Relaxed structures from a DFT study of a free-standing (100) film of 6 cation layers cut from polar orthorhombic (Pca21) HfO2; polar axis c, 1×2 cell, bare, doped with 2 Lu for Hf and 1 O vacancy per 51 Å² cell

They can include metastable forms, forms that only their symmetry keeps from distorting, and reference structures, such as a clean host or a free molecule. Many lattices were held, and may come from another functional. Learned potentials proposed many of the starting structures, and made any amorphous part.

A film (22 Hf, 2 Lu and 47 O atoms), relaxed in r2SCAN+rVV10:
71
Lattice="5.0147 0 0 0 10.0762 0 0 0 29.2" pbc="T T F"
O 2.462 2.435 6.984
O 2.456 7.465 6.986
O 0.01 0.087 7.172
O 0.007 5.123 7.183
Hf 1.276 3.711 7.923
Hf 1.273 8.749 7.918
Hf 3.7 1.262 8.095
Hf 3.696 6.299 8.102
O 4.776 2.813 8.797
O 4.77 7.854 8.789
O 2.383 4.976 9.039
O 2.388 10.014 9.023
O 2.366 2.473 9.567
O 2.362 7.509 9.573
O 4.744 0.373 9.889
O 4.739 5.417 9.904
Hf 3.68 3.736 10.504
Hf 3.682 8.774 10.498
Hf 1.294 1.236 10.806
Hf 1.295 6.273 10.818
O 0.291 2.964 11.411
O 0.292 8 11.403
O 2.652 4.998 11.804
O 2.65 10.036 11.781
O 2.669 2.489 12.127
O 2.668 7.523 12.14
O 0.301 0.466 12.554
O 0.301 5.509 12.576
Hf 1.322 3.74 13.132
Hf 1.318 8.775 13.126
Hf 3.668 1.229 13.441
Hf 3.659 6.263 13.462
O 4.676 3.002 14.025
O 4.669 8.034 14.012
O 2.322 10.04 14.442
O 2.31 5.002 14.488
O 2.315 2.489 14.72
O 2.3 7.519 14.746
O 4.68 0.477 15.171
O 4.668 5.534 15.21
Hf 3.676 8.773 15.737
Hf 3.675 3.751 15.756
Hf 1.308 1.237 16.053
Hf 1.309 6.257 16.113
O 0.323 8.033 16.65
O 0.312 2.997 16.651
O 2.68 10.063 17.03
O 2.676 5.018 17.134
O 2.69 2.514 17.33
O 2.722 7.533 17.377
O 0.302 0.426 17.774
O 0.277 5.509 17.851
Hf 1.366 8.786 18.341
Hf 1.375 3.792 18.41
Hf 3.68 1.246 18.611
Hf 3.62 6.238 18.802
O 4.836 2.873 19.306
O 4.93 7.861 19.454
O 2.332 0.036 19.563
O 2.214 5.06 19.779
O 2.414 2.484 19.967
O 2.473 7.667 20.012
O 4.682 0.451 20.4
O 4.53 5.456 20.526
Lu 3.884 3.621 21.009
Hf 1.28 1.302 21.148
Lu 0.923 6.751 21.063
Hf 3.581 9.021 21.103
O 0.416 2.77 22.103
O 2.366 0.058 22.216
O 4.739 7.945 22.216

A film (22 Hf, 2 Lu and 47 O atoms), relaxed in r2SCAN+rVV10:
71
Lattice="5.0147 0 0 0 10.0762 0 0 0 29.4" pbc="T T F"
O 2.493 2.425 7.023
O 2.492 7.461 7.015
O 0.043 0.081 7.209
O 0.042 5.116 7.209
Hf 1.307 8.741 7.95
Hf 1.305 3.704 7.955
Hf 3.733 1.253 8.133
Hf 3.73 6.291 8.129
O 4.805 2.807 8.832
O 4.806 7.844 8.823
O 2.418 4.967 9.062
O 2.42 10.004 9.057
O 2.396 2.463 9.612
O 2.396 7.501 9.6
O 4.776 0.368 9.929
O 4.774 5.405 9.928
Hf 3.71 3.731 10.537
Hf 3.71 8.768 10.532
Hf 1.325 6.269 10.844
Hf 1.322 1.23 10.851
O 0.323 7.996 11.438
O 0.314 2.954 11.451
O 2.677 4.991 11.825
O 2.677 10.03 11.818
O 2.691 2.481 12.185
O 2.698 7.518 12.166
O 0.326 0.462 12.604
O 0.327 5.5 12.597
Hf 1.342 3.737 13.17
Hf 1.352 8.773 13.161
Hf 3.704 1.233 13.496
Hf 3.696 6.264 13.485
O 4.703 8.034 14.047
O 4.702 2.998 14.07
O 2.342 5.004 14.496
O 2.354 10.044 14.487
O 2.334 2.489 14.798
O 2.337 7.524 14.767
O 4.712 0.484 15.245
O 4.701 5.517 15.226
Hf 3.686 3.751 15.805
Hf 3.697 8.789 15.776
Hf 1.35 1.228 16.134
Hf 1.344 6.256 16.11
O 0.311 2.979 16.72
O 0.349 8.049 16.673
O 2.689 5.014 17.111
O 2.697 10.053 17.095
O 2.696 2.493 17.442
O 2.727 7.538 17.392
O 0.317 5.502 17.835
O 0.346 0.493 17.923
Hf 1.307 3.729 18.445
Hf 1.389 8.798 18.38
Hf 3.718 6.301 18.726
Hf 3.745 1.323 18.81
O 4.729 3.013 19.444
O 4.854 7.987 19.36
O 2.289 5.089 19.643
O 2.433 10.026 19.669
O 2.289 2.507 20.121
O 2.454 7.557 20.126
O 4.645 5.548 20.474
O 4.645 0.547 20.67
Lu 3.397 4.029 21.063
Hf 3.79 8.829 21.14
Lu 1.525 0.937 21.27
Hf 1.186 6.426 21.258
O 0.105 7.806 22.167
O 2.069 5.045 22.308
O 2.583 9.7 22.385

A film (22 Hf, 2 Lu and 47 O atoms), relaxed in r2SCAN+rVV10:
71
Lattice="5.0147 0 0 0 10.0762 0 0 0 29.5" pbc="T T F"
O 2.66 1.638 7
O 2.662 6.68 6.983
O 0.187 4.356 7.226
O 0.188 9.401 7.236
Hf 1.405 2.875 7.903
Hf 1.409 7.913 7.896
Hf 3.879 0.505 8.15
Hf 3.877 5.541 8.135
O 2.647 4.095 8.749
O 2.648 9.134 8.754
O 4.97 2.05 9.072
O 4.97 7.087 9.061
O 2.442 1.687 9.617
O 2.443 6.722 9.591
O 4.768 4.714 9.976
O 4.769 9.756 9.996
Hf 3.567 3.151 10.514
Hf 3.562 8.186 10.505
Hf 1.048 0.898 10.907
Hf 1.051 5.93 10.883
O 2.269 4.385 11.389
O 2.278 9.434 11.401
O 5.007 2.456 11.847
O 5.012 7.495 11.835
O 2.53 2.012 12.245
O 2.528 7.048 12.197
O 0.235 0.086 12.722
O 0.231 5.11 12.679
Hf 1.443 3.537 13.178
Hf 1.454 8.574 13.163
Hf 3.952 1.33 13.606
Hf 3.951 6.357 13.559
O 2.746 4.782 14.032
O 2.738 9.835 14.067
O 5.014 7.917 14.533
O 0.004 2.871 14.554
O 2.478 7.447 14.821
O 2.468 2.414 14.909
O 4.763 5.53 15.336
O 4.76 0.513 15.434
Hf 3.553 3.964 15.841
Hf 3.558 8.983 15.817
Hf 1.061 6.758 16.215
Hf 1.041 1.766 16.306
O 2.287 0.2 16.75
O 2.243 5.187 16.689
O 4.965 3.287 17.229
O 0.025 8.344 17.197
O 2.568 7.857 17.438
O 2.496 2.85 17.584
O 0.219 5.922 17.958
O 0.261 0.961 18.216
Hf 1.493 9.373 18.457
Hf 1.411 4.383 18.557
Hf 4.012 7.212 18.864
Hf 3.895 2.236 18.98
O 2.737 5.68 19.321
O 2.573 0.685 19.511
O 0.039 8.819 19.811
O 0.042 3.616 19.887
O 2.539 8.23 20.059
O 2.503 3.285 20.261
O 4.931 6.395 20.58
Lu 1.411 1.654 21.028
O 4.39 1.392 21.115
Lu 3.504 4.984 21.113
Hf 3.694 9.587 21.247
Hf 1.142 7.644 21.557
O 1.885 9.905 22.009
O 2.188 6.145 22.236
O 4.598 8.43 22.517

A film (22 Hf, 2 Lu and 47 O atoms), relaxed in r2SCAN+rVV10:
71
Lattice="5.0147 0 0 0 10.0762 0 0 0 29.2" pbc="T T F"
O 2.502 2.372 6.998
O 2.508 7.424 6.997
O 0.053 0.033 7.2
O 0.055 5.073 7.185
Hf 1.319 3.657 7.929
Hf 1.323 8.696 7.939
Hf 3.742 1.209 8.116
Hf 3.746 6.247 8.108
O 4.813 2.766 8.801
O 4.823 7.797 8.812
O 2.43 4.924 9.034
O 2.427 9.964 9.057
O 2.403 2.422 9.581
O 2.411 7.459 9.579
O 4.785 0.329 9.923
O 4.785 5.36 9.903
Hf 3.726 3.681 10.511
Hf 3.725 8.722 10.518
Hf 1.351 1.178 10.831
Hf 1.335 6.224 10.817
O 0.341 2.908 11.414
O 0.34 7.957 11.424
O 2.686 4.944 11.79
O 2.702 9.981 11.822
O 2.728 2.429 12.142
O 2.712 7.474 12.137
O 0.357 0.43 12.598
O 0.334 5.45 12.562
Hf 1.359 3.68 13.124
Hf 1.368 8.73 13.145
Hf 3.711 6.22 13.448
Hf 3.723 1.182 13.488
O 4.706 2.962 14.038
O 4.718 7.988 14.026
O 2.34 4.969 14.445
O 2.377 9.989 14.506
O 2.313 2.445 14.716
O 2.334 7.479 14.722
O 4.701 5.485 15.2
O 4.739 0.441 15.253
Hf 3.659 3.719 15.727
Hf 3.702 8.714 15.769
Hf 1.413 1.151 16.124
Hf 1.343 6.249 16.072
O 0.342 7.995 16.675
O 0.174 2.858 16.769
O 2.654 4.986 17.059
O 2.864 9.994 17.146
O 2.622 2.554 17.252
O 2.751 7.454 17.338
O 0.28 5.442 17.813
O 0.697 0.599 17.983
Hf 1.337 3.728 18.347
Lu 1.333 8.729 18.396
Lu 3.863 1.385 18.48
Hf 3.678 6.239 18.689
O 4.747 7.83 19.456
O 4.933 2.904 19.564
O 2.307 5.03 19.624
O 2.407 2.46 20.02
O 2.372 7.569 20.152
O 4.569 0.279 20.28
O 4.659 5.358 20.491
Hf 0.921 1.493 21.032
Hf 3.553 3.825 21.122
Hf 3.774 8.734 21.083
Hf 1.184 6.301 21.236
O 2.164 10.041 21.472
O 4.78 2.628 22.171
O 2.285 4.976 22.203
O 5.007 7.644 22.175

A film (22 Hf, 2 Lu and 47 O atoms), relaxed in r2SCAN+rVV10:
71
Lattice="5.0147 0 0 0 10.0762 0 0 0 29.4" pbc="T T F"
O 2.45 2.444 7.032
O 2.446 7.472 7.02
O 5.014 0.096 7.213
O 5.01 5.127 7.219
Hf 1.261 3.719 7.967
Hf 1.264 8.756 7.954
Hf 3.691 1.268 8.138
Hf 3.685 6.306 8.136
O 4.764 2.819 8.848
O 4.762 7.859 8.826
O 2.373 4.984 9.075
O 2.379 10.019 9.058
O 2.35 2.481 9.62
O 2.353 7.517 9.605
O 4.734 0.38 9.931
O 4.731 5.419 9.938
Hf 3.665 3.746 10.548
Hf 3.669 8.781 10.536
Hf 1.274 1.248 10.856
Hf 1.285 6.283 10.851
O 0.285 8.011 11.437
O 0.263 2.963 11.474
O 2.635 5.006 11.839
O 2.63 10.047 11.816
O 2.65 2.501 12.188
O 2.664 7.532 12.17
O 0.274 0.471 12.604
O 0.283 5.51 12.601
Hf 1.297 3.749 13.182
Hf 1.315 8.792 13.157
Hf 3.655 1.248 13.5
Hf 3.656 6.268 13.494
O 4.681 8.029 14.048
O 4.663 3.002 14.116
O 2.292 5.025 14.51
O 2.308 10.063 14.483
O 2.254 2.514 14.776
O 2.309 7.55 14.762
O 4.656 0.507 15.245
O 4.662 5.512 15.237
Hf 3.623 3.728 15.82
Hf 3.665 8.806 15.759
Hf 1.298 6.298 16.085
Hf 1.294 1.26 16.167
O 0.307 8.083 16.666
O 0.124 2.92 16.91
O 2.675 5.059 17.128
O 2.659 10.026 17.086
O 2.608 2.522 17.352
O 2.671 7.55 17.424
O 0.313 5.634 17.808
O 0.397 0.459 17.895
Lu 1.373 3.892 18.433
Hf 1.301 8.796 18.42
Lu 3.621 1.166 18.623
Hf 3.697 6.318 18.692
O 4.751 7.932 19.379
O 2.342 10.001 19.737
O 2.524 5.059 19.782
O 2.544 2.507 20.204
O 2.356 7.526 20.199
O 4.946 5.048 20.294
O 4.802 0.285 20.519
Hf 3.694 8.825 21.141
Hf 1.389 1.128 21.251
Hf 3.586 3.919 21.263
Hf 1.246 6.227 21.255
O 0.081 2.678 21.764
O 4.92 7.491 22.032
O 2.474 9.961 22.318
O 2.422 5.08 22.38

A film (22 Hf, 2 Lu and 47 O atoms), relaxed in r2SCAN+rVV10:
71
Lattice="5.0147 0 0 0 10.0762 0 0 0 29.2" pbc="T T F"
O 2.481 2.388 6.987
O 2.489 7.441 6.977
O 0.033 0.049 7.186
O 0.037 5.09 7.163
Hf 1.296 3.674 7.913
Hf 1.303 8.711 7.922
Hf 3.721 1.224 8.103
Hf 3.726 6.263 8.086
O 4.792 2.781 8.787
O 4.801 7.813 8.796
O 2.413 4.94 9.012
O 2.408 9.978 9.041
O 2.382 2.436 9.574
O 2.387 7.476 9.556
O 4.765 0.344 9.911
O 4.769 5.372 9.878
Hf 3.705 3.699 10.494
Hf 3.698 8.738 10.501
Hf 1.324 1.197 10.824
Hf 1.315 6.24 10.796
O 0.314 2.923 11.406
O 0.313 7.968 11.413
O 2.664 4.961 11.768
O 2.675 9.997 11.812
O 2.702 2.448 12.143
O 2.692 7.492 12.109
O 0.311 5.464 12.535
O 0.326 0.443 12.589
Hf 1.335 3.701 13.114
Hf 1.341 8.741 13.125
Hf 3.692 6.238 13.43
Hf 3.699 1.201 13.485
O 4.705 2.956 14.042
O 4.689 8.009 14.028
O 2.329 4.984 14.422
O 2.331 10.016 14.507
O 2.3 2.467 14.728
O 2.298 7.504 14.677
O 4.695 5.471 15.151
O 4.699 0.458 15.253
Hf 3.66 3.722 15.74
Hf 3.64 8.754 15.739
Hf 1.345 6.216 16.038
Hf 1.373 1.195 16.131
O 0.26 7.982 16.694
O 0.108 2.799 16.833
O 2.689 5.002 17.012
O 2.641 7.531 17.244
O 2.802 10.021 17.185
O 2.556 2.565 17.282
O 0.353 5.453 17.729
O 0.583 0.452 17.933
Hf 1.299 8.712 18.278
Hf 1.37 3.843 18.392
Lu 3.888 1.501 18.516
Lu 3.722 6.336 18.65
O 4.811 8.05 19.419
O 4.973 2.99 19.577
O 2.295 5.126 19.668
O 2.349 7.813 20.041
O 2.446 2.557 20.072
O 4.602 0.459 20.346
O 4.717 5.477 20.508
Hf 0.958 1.641 21.126
Hf 3.569 4 21.15
Hf 3.771 8.907 21.071
Hf 1.226 6.463 21.197
O 2.206 0.117 21.594
O 5.006 7.793 22.122
O 4.818 2.825 22.209
O 2.344 5.202 22.223

A film (22 Hf, 2 Lu and 47 O atoms), relaxed in r2SCAN+rVV10:
71
Lattice="5.0147 0 0 0 10.0762 0 0 0 29.4" pbc="T T F"
O 2.602 1.866 7.017
O 2.596 6.89 7.014
O 0.118 4.557 7.23
O 0.124 9.602 7.224
Hf 1.351 3.099 7.929
Hf 1.349 8.134 7.919
Hf 3.827 0.714 8.149
Hf 3.824 5.749 8.152
O 2.577 4.328 8.801
O 2.586 9.36 8.776
O 4.924 2.245 9.084
O 4.92 7.282 9.069
O 2.403 1.909 9.63
O 2.399 6.946 9.632
O 4.754 4.895 9.968
O 4.748 9.937 9.962
Hf 3.516 3.369 10.541
Hf 3.518 8.406 10.53
Hf 0.998 1.096 10.896
Hf 1.002 6.129 10.902
O 2.248 9.659 11.435
O 2.271 4.636 11.473
O 4.958 7.673 11.835
O 4.961 2.644 11.858
O 2.47 2.234 12.235
O 2.463 7.271 12.253
O 0.121 0.237 12.648
O 0.116 5.267 12.657
Hf 1.391 3.749 13.207
Hf 1.382 8.792 13.188
Hf 3.899 1.521 13.582
Hf 3.886 6.531 13.585
O 2.615 0.014 14.118
O 2.576 5.065 14.19
O 4.956 8.056 14.514
O 4.959 3.04 14.567
O 2.441 2.629 14.841
O 2.438 7.688 14.898
O 4.833 0.587 15.292
O 4.813 5.631 15.292
Hf 3.497 9.227 15.842
Hf 3.494 4.158 15.888
Hf 1.024 1.891 16.244
Hf 0.99 6.941 16.217
O 2.551 0.586 16.894
O 2.498 5.651 16.987
O 4.842 8.399 17.143
O 4.809 3.263 17.248
O 2.325 3.126 17.354
O 2.297 8.17 17.577
O 0.097 5.98 17.845
O 0.314 0.914 18.028
Lu 3.477 1.756 18.463
Lu 1.244 4.439 18.573
Hf 3.549 6.917 18.574
Hf 1.069 9.318 18.807
O 2.548 0.354 19.741
O 2.663 5.526 19.719
O 4.829 7.983 19.723
O 2.44 2.958 20.169
O 0.113 5.216 20.437
O 2.324 7.995 20.365
O 0.116 0.252 20.567
Hf 3.572 4.29 21.238
Hf 1.449 1.5 21.27
Hf 1.162 6.655 21.324
Hf 3.73 9.131 21.331
O 4.934 2.813 21.708
O 2.414 5.454 22.345
O 4.882 7.798 22.309
O 2.589 0.349 22.386

A film (22 Hf, 2 Lu and 47 O atoms), relaxed in r2SCAN+rVV10:
71
Lattice="5.0147 0 0 0 10.0762 0 0 0 29.3" pbc="T T F"
O 4.919 5.339 7.034
O 2.356 7.721 7.025
O 4.977 0.357 7.153
O 2.522 2.812 7.413
Hf 1.173 4.176 8.036
Hf 3.64 6.552 8.023
Hf 1.191 9.076 7.963
Hf 3.777 1.513 8.294
O 4.805 7.958 8.754
O 0.122 2.843 9.014
O 2.424 0.163 9.056
O 2.604 5.12 9.145
O 0.109 5.393 9.634
O 2.459 7.645 9.617
O 4.915 0.269 9.757
O 2.941 2.42 10.29
Hf 3.786 8.845 10.573
Hf 4.093 4.012 10.719
Hf 1.321 1.236 10.776
Hf 1.495 6.307 10.839
O 0.355 7.957 11.387
O 0.54 2.908 11.578
O 2.704 0.043 11.792
O 2.665 4.928 11.905
O 2.725 7.532 12.187
O 0.123 5.465 12.261
O 0.35 0.372 12.442
Hf 1.347 8.801 13.151
Lu 1.15 3.921 13.422
Lu 3.71 1.156 13.513
Hf 3.71 6.257 13.523
O 4.338 3.101 13.903
O 4.755 7.984 14.047
O 2.439 5.084 14.617
O 2.274 9.971 14.558
O 2.172 2.449 14.768
O 2.396 7.502 14.804
O 4.9 5.36 15.056
O 4.7 0.42 15.218
Hf 3.624 3.671 15.755
Hf 3.69 8.773 15.81
Hf 1.335 1.15 16.119
Hf 1.387 6.24 16.14
O 0.274 2.934 16.639
O 0.318 7.976 16.683
O 2.718 4.969 17.128
O 2.697 9.997 17.141
O 2.636 2.426 17.442
O 2.67 7.478 17.487
O 0.297 0.387 17.849
O 0.302 5.44 17.804
Hf 1.282 3.71 18.401
Hf 1.299 8.744 18.452
Hf 3.681 1.163 18.75
Hf 3.691 6.188 18.759
O 4.746 2.849 19.332
O 4.767 7.862 19.365
O 2.353 4.924 19.673
O 2.378 9.965 19.694
O 2.403 2.384 20.221
O 2.412 7.426 20.238
O 4.775 5.275 20.446
O 4.789 0.234 20.454
Hf 3.705 3.716 21.144
Hf 3.718 8.755 21.161
Hf 1.293 1.124 21.334
Hf 1.285 6.163 21.327
O 0.023 2.547 22.059
O 0.03 7.58 22.08
O 2.471 4.885 22.261
O 2.481 9.927 22.275

A film (22 Hf, 2 Lu and 47 O atoms), relaxed in r2SCAN+rVV10:
71
Lattice="5.0147 0 0 0 10.0762 0 0 0 29.3" pbc="T T F"
O 2.514 2.359 7.009
O 2.496 7.379 7.035
O 0.057 0.005 7.2
O 0.051 5.047 7.239
Hf 1.326 3.626 7.96
Hf 1.309 8.665 7.959
Hf 3.748 1.182 8.121
Hf 3.735 6.217 8.154
O 4.822 2.734 8.844
O 4.8 7.78 8.846
O 2.442 9.928 9.039
O 2.432 4.886 9.078
O 2.406 2.391 9.584
O 2.377 7.43 9.626
O 4.797 0.286 9.91
O 4.777 5.353 9.968
Hf 3.712 3.661 10.538
Hf 3.715 8.699 10.53
Hf 1.321 1.177 10.835
Hf 1.31 6.218 10.899
O 0.336 2.904 11.456
O 0.306 7.927 11.496
O 2.688 9.985 11.794
O 2.684 4.943 11.861
O 2.743 2.437 12.12
O 2.73 7.48 12.176
O 0.33 0.387 12.574
O 0.321 5.448 12.675
Hf 1.406 3.677 13.158
Hf 1.386 8.734 13.167
Hf 3.697 1.16 13.466
Hf 3.662 6.211 13.547
O 4.786 2.91 14.103
O 4.939 7.815 14.283
O 2.361 10.012 14.448
O 2.241 4.96 14.57
O 2.402 2.466 14.666
O 2.485 7.587 14.697
O 4.684 0.412 15.178
O 4.425 5.487 15.375
Hf 3.762 3.643 15.695
Hf 3.687 8.846 15.806
Lu 1.147 6.506 15.918
Lu 1.328 1.29 16.106
O 0.326 3.088 16.79
O 0.115 8.061 17.034
O 2.762 0.025 17.166
O 2.759 2.748 17.419
O 2.643 7.499 17.407
O 0.514 5.558 17.78
O 0.327 0.498 17.942
Hf 1.321 3.86 18.487
Hf 1.479 8.937 18.463
Hf 4.062 6.641 18.647
Hf 3.755 1.384 18.723
O 2.891 5.062 19.068
O 4.885 2.93 19.482
O 2.409 0.203 19.71
O 0.09 8.05 19.691
O 2.407 2.771 20.194
O 2.593 7.745 20.174
O 0.059 5.511 20.34
O 4.755 0.54 20.549
Hf 3.745 4.135 20.997
Hf 1.193 1.605 21.317
Hf 1.161 6.807 21.296
Hf 3.632 9.18 21.289
O 2.484 5.417 21.909
O 4.973 2.974 22.106
O 2.338 0.265 22.29
O 4.91 7.983 22.291

A film (22 Hf, 2 Lu and 47 O atoms), relaxed in r2SCAN+rVV10:
71
Lattice="5.0147 0 0 0 10.0762 0 0 0 29.4" pbc="T T F"
O 4.915 5.816 6.997
O 4.798 0.548 7.121
O 2.259 2.936 7.201
O 2.351 8.101 7.342
Hf 1.086 4.476 7.874
Hf 1.053 9.466 8.088
Hf 3.576 1.8 8.166
Hf 3.676 6.871 8.189
O 4.815 3.255 8.711
O 2.623 5.294 8.872
O 4.932 8.21 9.102
O 2.489 0.293 9.195
O 0.097 5.638 9.584
O 4.999 0.622 9.714
O 2.648 2.685 9.94
O 2.604 7.748 10.087
Hf 3.868 4.234 10.447
Hf 3.813 9.324 10.681
Hf 1.364 1.499 10.947
Hf 1.189 6.683 10.967
O 0.166 3.035 11.404
O 2.421 5.138 11.651
O 4.732 7.886 11.812
O 2.363 10.034 11.974
O 4.908 5.327 12.094
O 4.845 0.436 12.299
O 2.317 2.472 12.622
O 1.904 7.273 12.957
Hf 1.088 4.015 13.127
Hf 3.661 6.364 13.277
Lu 0.908 9.056 13.454
Hf 3.51 1.237 13.648
O 4.796 2.801 14.063
O 2.556 4.997 14.386
O 4.212 7.858 14.456
O 0.023 5.256 14.684
O 2.428 9.912 14.786
O 4.936 0.331 15.092
O 2.599 2.376 15.268
Hf 3.922 3.845 15.712
Lu 1.45 6.116 16.008
Hf 3.959 8.948 16.154
Hf 1.415 1.142 16.317
O 0.657 7.981 16.571
O 0.179 2.727 16.798
O 2.677 4.74 17.116
O 2.894 7.363 17.399
O 2.644 9.933 17.354
O 0.172 5.251 17.495
O 0.111 0.034 17.798
O 2.376 2.18 17.989
Hf 1.154 3.681 18.471
Hf 1.4 8.527 18.457
Hf 3.71 5.968 18.691
Hf 3.664 0.978 18.972
O 4.866 7.59 19.308
O 4.884 2.524 19.503
O 2.502 4.636 19.686
O 2.362 9.718 19.84
O 2.485 7.168 20.146
O 5.004 4.938 20.212
O 4.84 10.036 20.594
O 2.677 2.009 20.699
Hf 3.788 8.451 21.189
Hf 3.92 3.451 21.254
Hf 1.419 5.88 21.263
Hf 1.39 0.78 21.537
O 0.094 7.208 22.025
O 0.217 2.323 22.229
O 2.694 4.755 22.255
O 2.545 9.478 22.403
